DFT results

crystal & symmetry & case & method & remark & density of states within about 0.4 eV of the Fermi level [states/eV per atom] \\
\hline
orthorhombic Co3PtSi8 & Pmmm & - & revPBE & - & 0.286 \\
ZrTi5N6 & C2/m & - & PBE & - & 0.397 \\
monoclinic Ti3Si3C5 & Cm & - & PBEsol & - & 0.250 \\
monoclinic Be5Fe2Al4 & C2/m & (001) in-plane biaxial strain of -1.2% & WC & - & 0.371 \\
Nb3P & I-42m & at 5 GPa & r²SCAN & doubtful: the average over energy may be far from the value at the Fermi level itself, and can even change the other way & 0.771 \\
monoclinic TiNiSi4 & P2/c & - & LDA & - & 0.350 \\
rhombohedral ordered Si3.5Ge0.5C3 & R3m & at 4 gigapascals & GFN1-xTB (tight binding) & doubtful: the k-mesh, or the interpolation on it, may be too coarse & 0.160 \\
monoclinic LiMgGa2 & P2/m & - & PBEsol & - & 0.310 \\
cubic Sn3Sb4 & Fd-3m & at 3 gigapascals & BLYP & - & 0.640 \\
monoclinic NaLiNbO2 & Cm & - & PBEsol & - & 0.315 \\
orthorhombic Hf3Ni2Si3 & Cmcm & (001) in-plane biaxial strain of +1.5% & LDA & - & 0.475 \\
cubic NiAs2 & Pa-3 & with the lattice vectors of PtAs2 & PBEsol & - & 0.422 \\